According to r2SCAN+D3(BJ), Al4In2Ag3Li3Se12 (space group I-4) has an energy of mixing from Ag3InAl2Se6 and Li3InAl2Se6 in the I-4 structure of -2.304 meV/atom.